compound	case	functional	remark	result
atomic O adsorbed on Rh(211) precovered with 1.7 (MeCp) per nm²	1.78 nm² cell	rev-vdW-DF2	the layer has a lower arrangement that the search missed	Bader charge on the adsorbate (net) -0.79 e; work function change upon adsorption, ΔΦ 0.04 eV; largest harmonic frequency of the adsorbed species 462 cm-1
MoI₄ adsorbed on the Mo(110) surface precovered with 10.7 × 10^14 NH/cm²	surface cell area 1.12 nm²	rev-vdW-DF2	the layer rearranges into a higher form than its reference, and a lower one may exist	Bader charge on the adsorbate (net) -0.70 e; work function change upon adsorption, ΔΦ 2.01 eV; largest harmonic frequency of the adsorbed species 247 cm-1
CH₃CHI on Me-amd-precovered Ir(111) (2.5 Me-amd/nm²)	1.61 nm² cell, Me-amd: N,N'-dimethylacetamidinate	rev-vdW-DF2	-	Bader charge on the adsorbate (net) -0.11 e; work function change upon adsorption, ΔΦ 0.00 eV; largest harmonic frequency of the adsorbed species 3016 cm-1
Si-terminated tetragonal MoSi₂(112) with 1.8 C₆H₆ per nm² preadsorbed plus adsorbed atomic H	surface cell area 1.65 nm²	rev-vdW-DF2	an adsorbed state may be short-lived	Bader charge on the adsorbate (net) -0.64 e; work function change upon adsorption, ΔΦ 0.06 eV; largest harmonic frequency of the adsorbed species 1950 cm-1
HCHO adsorbed on the Ru(0001) surface precovered with 2.0 × 10^14 CH₂CHCHCH₂/cm²	surface cell area 1.02 nm²	rev-vdW-DF2	-	Bader charge on the adsorbate (net) -0.66 e; work function change upon adsorption, ΔΦ 0.06 eV; largest harmonic frequency of the adsorbed species 2871 cm-1
SiIN(C(CH₃)(NCH(CH₃)₂))(CH(CH₃)₂) on the Co/Si-terminated CoSi₂(110) surface	-	rev-vdW-DF2	-	Bader charge on the adsorbate (net) -0.25 e; ΔWF on adsorption, 1.62 nm² per adsorbate -1.07 eV; largest harmonic frequency of the adsorbed species 3127 cm-1
Ru(C₂H₄)F₄ adsorbed on the Al/Ru termination of RuAl(110)	-	rev-vdW-DF2	some starts fell apart, so it may be short-lived	Bader charge on the adsorbate (net) -2.22 e; ΔWF on adsorption, 1.01 nm² per adsorbate 0.04 eV; largest harmonic frequency of the adsorbed species 3138 cm-1
SiH₂I₂(ads) on (Co,Si)-terminated CoSi(100) with PF₃(ads) already present at 4.3 nm⁻²	surface cell area 1.17 nm²	rev-vdW-DF2	-	Bader charge on the adsorbate (net) 0.23 e; work function change upon adsorption, ΔΦ -0.54 eV; largest harmonic frequency of the adsorbed species 2259 cm-1
N2H4 adsorbed on Si(110), with one H on each top Si atom	coverage 0.80 per nm², intact	r2SCAN+rVV10	-	Bader charge on the adsorbate (net, positive for electron loss) 0.01 e; adsorption-induced vacuum level shift -0.68 eV
Ru(CO)₄ on Ru/Si-terminated CsCl-type RuSi(110) precovered with 4.1 I atoms per square nanometre	surface cell area 0.97 nm²	rev-vdW-DF2	-	Bader charge on the adsorbate (net) -0.47 e; work function change upon adsorption, ΔΦ 0.73 eV; largest harmonic frequency of the adsorbed species 2015 cm-1
CH2CHCH2 adsorbed on Ni/Si-terminated NiSi(010) (axes b < a < c)	-	rev-vdW-DF2	-	Bader charge on the adsorbate (net) -1.73 e; ΔWF on adsorption, 1.16 nm² per adsorbate -0.50 eV; largest harmonic frequency of the adsorbed species 2953 cm-1
SiH2Cl adsorbed on Si-terminated C54-TiSi2(111) precovered with 3.9 (Cp) per nm²	1.82 nm² cell	rev-vdW-DF2	the layer has a lower arrangement that the search missed	Bader charge on the adsorbate (net) -0.36 e; work function change upon adsorption, ΔΦ -0.14 eV; largest harmonic frequency of the adsorbed species 2142 cm-1
Ni(CH₂CHCH₂)* on Si-terminated NiSi₂(111) precovered with 7.8 Si*/nm²	surface cell area 1.15 nm²	rev-vdW-DF2	the surface itself rearranges	Bader charge on the adsorbate (net) -0.72 e; work function change upon adsorption, ΔΦ -0.26 eV; largest harmonic frequency of the adsorbed species 3109 cm-1
SiH4 adsorbed on Ni-terminated δ-Ni2Si(100) (axes b < a < c) precovered with 13.4 Si per nm²	1.05 nm² cell	rev-vdW-DF2	-	Bader charge on the adsorbate (net) -0.02 e; work function change upon adsorption, ΔΦ -0.08 eV; largest harmonic frequency of the adsorbed species 2180 cm-1